Computed values

Calculations on Ga2Ag5Sr2 [P4/mmm] with r2SCAN yield a mean Bader charge on strontium atoms of 1.39 e, a mean Bader charge on silver atoms of -0.52 e and a mean Bader charge on gallium atoms of -0.08 e.

Calculations on Ti4SiAsN2 [P-6m2] with r2SCAN yield a mean Bader charge on titanium atoms of 1.53 e, a mean Bader charge on silicon atoms of -1.15 e, a mean Bader charge on arsenic atoms of -1.21 e and a mean Bader charge on nitrogen atoms of -1.89 e.